DFT results

Calculations on C on Bi's site in BiSbTe3 in P2/m (an ordered alloy) with DD-RSH-CAM yield a closest carbon–tellurium distance, charge state +1 of 2.06 Å, a Δr(C) from the lattice site, q = +1 of 1.32 Å, a closest carbon–tellurium distance, charge state 0 of 2.09 Å, a Δr(C) from the lattice site, q = 0 of 1.29 Å, a closest carbon–tellurium distance, charge state -1 of 2.24 Å and a Δr(C) from the lattice site, q = -1 of 0.54 Å.